First-principles data

formula; space group; method; bulk modulus [GPa]
Pt-Al-Ga compound Pt2Al3Ga; Pn-3m, No. 224; r²SCAN; 142
Co-Pt-Ni compound CoPtNi; P4/nmm, No. 129; EAM (force field); 192
Si2CSn; Pmn21; MACE-MPA-0 (machine-learned potential); 92
Pb3Si2GeC6; P31m, No. 157; r²SCAN; 142